{"formula": "Ti2MoAl5", "sg": "P4/mmm", "case": "Hf substituting for Ti (site 2 of 2), 1 in 8", "xc": "r2SCAN meta-GGA", "lattice constant a [Å]": 3.889, "cell parameter along the c axis [Å]": 8.243, "avg. dopant–NN distance (12 neighbors) [Å]": 2.840, "relative change in volume per atom [%]": 1.034}
{"formula": "Zn8S3Se4Te", "sg": "Pm", "case": "Cl atom occupying a S lattice site (site 1 of 3), 1 in 6", "xc": "r2SCAN meta-GGA", "lattice constant a [Å]": 6.924, "b [Å]": 4.015, "cell parameter along the c axis [Å]": 13.08, "avg. dopant–NN distance (4 neighbors) [Å]": 2.603, "relative change in volume per atom [%]": 2.272}
{"formula": "indium antimony telluride (In3SbTe2)", "sg": "C2/m", "case": "P atom occupying a Te lattice site, 1 in 10", "xc": "DFT (PBEsol)", "lattice constant a [Å]": 7.407, "b [Å]": 12.88, "cell parameter along the c axis [Å]": 4.289, "avg. dopant–NN distance (6 neighbors) [Å]": 2.790, "relative change in volume per atom [%]": -2.236}
{"formula": "Al2InP2Sb", "sg": "Imm2", "case": "Si atom occupying an Al lattice site (next to 4 P), 1 in 10", "xc": "r2SCAN meta-GGA", "lattice constant a [Å]": 4.107, "b [Å]": 4.170, "cell parameter along the c axis [Å]": 17.32, "avg. dopant–NN distance (4 neighbors) [Å]": 2.346, "relative change in volume per atom [%]": -0.454}
{"formula": "Ru4Y5Ca", "sg": "P4/mmm", "xc": "r2SCAN meta-GGA", "lattice constant a [Å]": 3.424, "cell parameter along the c axis [Å]": 19.61, "ρ [g/cm³]": 6.421, "mean nearest-neighbor separation [Å]": 2.962, "smallest interatomic separation [Å]": 2.867}
{"formula": "GaMg2Ba2", "sg": "C2/c", "xc": "r2SCAN meta-GGA", "lattice constant a [Å]": 11.98, "b [Å]": 7.646, "cell parameter along the c axis [Å]": 8.025, "ρ [g/cm³]": 3.799, "mean nearest-neighbor separation [Å]": 3.146, "β angle of the conventional unit cell [deg]": 110.8}
{"formula": "Ga2AlNP2", "sg": "I-4m2", "xc": "HSE06 hybrid DFT", "lattice constant a [Å]": 3.646, "cell parameter along the c axis [Å]": 15.38, "ρ [g/cm³]": 3.937, "mean nearest-neighbor separation [Å]": 2.194, "smallest interatomic separation [Å]": 2.071}
{"formula": "WC-type ZrSe", "xc": "r2SCAN meta-GGA", "lattice constant a [Å]": 3.579, "cell parameter along the c axis [Å]": 3.627, "ρ [g/cm³]": 7.021, "mean nearest-neighbor separation [Å]": 2.750, "average distance from Se to its 6 nearest neighbors [Å]": 2.750}
{"formula": "Sc5SeS5", "sg": "P-1", "xc": "r2SCAN meta-GGA", "lattice constant a [Å]": 5.245, "b [Å]": 6.400, "cell parameter along the c axis [Å]": 7.417}
{"formula": "Ti2NbTe6", "sg": "C2/m", "xc": "r²SCAN+rVV10", "lattice constant a [Å]": 17.60, "b [Å]": 3.733, "cell parameter along the c axis [Å]": 8.180, "ρ [g/cm³]": 6.289, "mean nearest-neighbor separation [Å]": 2.768, "β angle of the conventional unit cell [deg]": 110.4}
{"formula": "Fe2TiBa3O9", "sg": "P-3m1", "xc": "r2SCAN meta-GGA", "lattice constant a [Å]": 5.601, "cell parameter along the c axis [Å]": 6.855}
{"formula": "FeRu2HfC", "sg": "P2/m", "xc": "r2SCAN meta-GGA", "lattice constant a [Å]": 3.834, "b [Å]": 4.054, "cell parameter along the c axis [Å]": 4.054}
{"formula": "ε-FeSi-type nickel monosilicide", "case": "vanadium atom occupying a Si lattice site, 1 in 16", "xc": "r2SCAN meta-GGA", "lattice constant a [Å]": 4.479, "avg. dopant–NN distance (7 neighbors) [Å]": 2.582, "relative change in volume per atom [%]": 0.906}
{"formula": "Pt4Ti2HfSb4", "sg": "I-42m", "case": "Ta atom occupying a Ti lattice site, 1 in 8", "xc": "r2SCAN meta-GGA", "lattice constant a [Å]": 6.274, "cell parameter along the c axis [Å]": 12.29, "avg. dopant–NN distance (4 neighbors) [Å]": 2.629, "relative change in volume per atom [%]": 0.359}
{"formula": "calcium monoaluminate (CaAl2O4)", "sg": "P2_1/m", "case": "Hg atom occupying an Al lattice site (site 2 of 2), 1 in 16", "xc": "HSE06 hybrid DFT", "lattice constant a [Å]": 5.588, "b [Å]": 3.849, "cell parameter along the c axis [Å]": 7.063, "avg. dopant–NN distance (6 neighbors) [Å]": 2.139, "relative change in volume per atom [%]": 3.219}
{"formula": "In8PAs7", "sg": "Cm", "xc": "r2SCAN meta-GGA", "lattice constant a [Å]": 29.16, "b [Å]": 4.294, "cell parameter along the c axis [Å]": 7.436}
{"formula": "dicalcium stannate (Ca2SnO4)", "sg": "Pbam", "case": "Ir atom occupying a Sn lattice site, 1 in 4", "xc": "r2SCAN meta-GGA", "lattice constant a [Å]": 5.733, "b [Å]": 9.652, "cell parameter along the c axis [Å]": 3.257, "avg. dopant–NN distance (6 neighbors) [Å]": 2.057, "relative change in volume per atom [%]": -1.110}
{"formula": "gray antimony (Sb)", "case": "Ni substitutional, 1 in 32", "xc": "r2SCAN meta-GGA", "lattice constant a [Å]": 4.274, "cell parameter along the c axis [Å]": 11.58, "avg. dopant–NN distance (6 neighbors) [Å]": 2.779, "relative change in volume per atom [%]": -3.293}
{"formula": "Ga8Te3Se5", "sg": "Pm", "case": "Br atom occupying a Te lattice site (site 1 of 3), 1 in 6", "xc": "r²SCAN+D3(BJ)", "lattice constant a [Å]": 6.688, "b [Å]": 3.882, "cell parameter along the c axis [Å]": 16.36, "relative change in volume per atom [%]": -0.808}
{"formula": "stannite AZTS", "expt.": "a = 5.786, c = 10.829 Å (pirquitasite, stannite type); Ag2ZnSnS4 (pirquitasite, I-4): density = 4.822 g/cm³ (calculated from X-ray cell, X-ray diffraction)", "xc": "DFT (PBEsol)", "lattice constant a [Å]": 5.473, "cell parameter along the c axis [Å]": 11.88, "ρ [g/cm³]": 4.927, "mean nearest-neighbor separation [Å]": 2.392, "average distance from Ag to its 4 nearest neighbors [Å]": 2.494}
{"formula": "rock-salt zirconium(IV) carbide", "case": "Mo atom occupying a Zr lattice site, 1 in 16", "xc": "r2SCAN meta-GGA", "lattice constant a [Å]": 4.685, "avg. dopant–NN distance (6 neighbors) [Å]": 2.272, "relative change in volume per atom [%]": -1.672}
{"formula": "tantalum monoarsenide (TaAs)", "sg": "I4_1md", "case": "Cd atom occupying a Ta lattice site, 1 in 18", "xc": "r2SCAN meta-GGA", "lattice constant a [Å]": 3.459, "cell parameter along the c axis [Å]": 11.75, "avg. dopant–NN distance (6 neighbors) [Å]": 2.713, "relative change in volume per atom [%]": 1.266}
{"formula": "AlGaAs2", "sg": "P1", "xc": "r2SCAN meta-GGA", "lattice constant a [Å]": 4.014, "b [Å]": 6.945, "cell parameter along the c axis [Å]": 10.61}
{"formula": "ZrCo2Si2", "sg": "I4/mmm", "case": "Cd atom occupying a Co lattice site, 25% Cd", "xc": "r2SCAN meta-GGA", "lattice constant a [Å]": 3.777, "cell parameter along the c axis [Å]": 10.09, "avg. dopant–NN distance (4 neighbors) [Å]": 2.461, "relative change in volume per atom [%]": 8.345}
{"formula": "dihafnium silicide (Hf2Si)", "sg": "I4/mcm", "case": "Ta atom occupying a Hf lattice site, 1 in 16", "xc": "r2SCAN meta-GGA", "lattice constant a [Å]": 6.526, "cell parameter along the c axis [Å]": 5.163, "avg. dopant–NN distance (15 neighbors) [Å]": 3.138, "relative change in volume per atom [%]": -1.096}
{"formula": "Ge2Bi2S2Te3", "sg": "R3m", "case": "P substituting for S (next to 3 Bi), 1 in 8", "xc": "r²SCAN+rVV10", "lattice constant a [Å]": 4.110, "cell parameter along the c axis [Å]": 51.85, "avg. dopant–NN distance (3 neighbors) [Å]": 2.712, "relative change in volume per atom [%]": -0.650}
{"formula": "Al2RuNb", "sg": "P4/mmm", "case": "Cd atom occupying an Al lattice site, 25% Cd", "xc": "r2SCAN meta-GGA", "lattice constant a [Å]": 3.019, "cell parameter along the c axis [Å]": 6.879, "avg. dopant–NN distance (13 neighbors) [Å]": 2.898, "relative change in volume per atom [%]": 4.638}
{"formula": "Al4Zn3La2Mg", "sg": "C222", "case": "Hg atom occupying an Al lattice site (site 1 of 3), 1 in 12", "xc": "r2SCAN meta-GGA", "lattice constant a [Å]": 6.154, "b [Å]": 6.162, "cell parameter along the c axis [Å]": 11.08, "avg. dopant–NN distance (4 neighbors) [Å]": 2.681, "relative change in volume per atom [%]": 1.040}
{"formula": "Si4CGe3", "sg": "P-4m2", "case": "As substituting for Ge (site 1 of 2), 1 in 12", "xc": "r2SCAN meta-GGA", "lattice constant a [Å]": 3.706, "cell parameter along the c axis [Å]": 10.54, "avg. dopant–NN distance (4 neighbors) [Å]": 2.380, "relative change in volume per atom [%]": -0.099}
{"formula": "Ir3NbY2", "sg": "P6_3/mmc", "case": "Gd atom occupying an Y lattice site, 1 in 12", "xc": "DFT (PBEsol)", "lattice constant a [Å]": 5.552, "cell parameter along the c axis [Å]": 8.239, "avg. dopant–NN distance (16 neighbors) [Å]": 3.190, "relative change in volume per atom [%]": 0.060}
{"formula": "Al5Mo", "sg": "P6_322", "case": "Nb atom occupying an Al lattice site (site 2 of 3), 1 in 40", "xc": "r2SCAN meta-GGA", "lattice constant a [Å]": 4.872, "cell parameter along the c axis [Å]": 8.891, "avg. dopant–NN distance (12 neighbors) [Å]": 2.791, "relative change in volume per atom [%]": 0.627}
{"formula": "Al3Ga3ScN7", "sg": "Cm", "case": "Ge atom occupying an Al lattice site (site 2 of 3), 1 in 9", "xc": "r2SCAN meta-GGA", "lattice constant a [Å]": 10.55, "b [Å]": 3.180, "cell parameter along the c axis [Å]": 9.563, "avg. dopant–NN distance (4 neighbors) [Å]": 1.893, "relative change in volume per atom [%]": 0.429}